DFT results

r2SCAN meta-GGA gives RuCo₃Cu(112̄0) [R3m] (d_slab = 7.6 Å) (remark: doubtful: it includes the strain energy of another functional's geometry) a γ_surf of 2.30 J m-2.
DFT (PBEsol) predicts that Ni₃InAl₂(1 1 0) [P4/mmm] (d_slab = 6.2 Å) has a γ_surf of 1.53 J m-2.
r2SCAN+D3(BJ) predicts that RhAl₃(112̄0) [P6₃/mmc] (d_slab = 8.5 Å) has a γ_surf of 1.62 J m-2.
HISS+SOC predicts that La₂AuGe(1 1 0) [Fm3̄m] (d_slab = 5.3 Å) (remark: doubtful: it includes the strain energy of another functional's geometry) has a γ_surf of 0.79 J m-2.
HSE03 predicts that the (10-10) surface of La3Bi2Se [P-3m1] (15.7 Å film) (remark: doubtful: it includes the strain energy of another functional's geometry) has a γ_surf of 1.22 J m-2.
HSE06 hybrid DFT predicts that Sc₂RuCo(1 1 0) [P4/mmm] (d_slab = 8.8 Å) (remark: doubtful: it includes the strain energy of another functional's geometry) has a γ_surf of 2.23 J m-2.
MACE-MPA-0 (machine-learned potential) gives BaPdZn₂(0 0 1) [Cmcm] (d_slab = 7.6 Å) a γ_surf of 0.67 J m-2.
DFT-LDA predicts that Nb₅Mo₄(101̄0) [P3̄m1] (d_slab = 7.8 Å) (remark: doubtful: it includes the strain energy of another functional's geometry) has a γ_surf of 3.19 J m-2.